First-principles data

zero-bias junction of w-Al0.67Sc0.33N(0001) with Ti-terminated TiN(111) on both sides, 8 cation planes thick, ordered alloy with zigzag chains of the rarer cation, rock-salt TiN strained to fit the film, abrupt single-domain model, with Sc in place of all the outermost cations at its top interface, polarized toward the top interface, at the interface that the polarization points away from; r2SCAN+rVV10 (remark: not checked against measurements; the electrode is strained by up to 5.6%); N(film)–Ti(electrode) contacts per unit interface area 25.3 per nm²; closest N(film)···Ti(electrode) contact 2.23 angstrom; avg. contact length, film N to electrode Ti 2.30 angstrom; Al(film)–Ti(electrode) contacts per unit interface area 14.5 per nm²; closest Al(film)···Ti(electrode) contact 2.63 angstrom; avg. contact length, film Al to electrode Ti 2.87 angstrom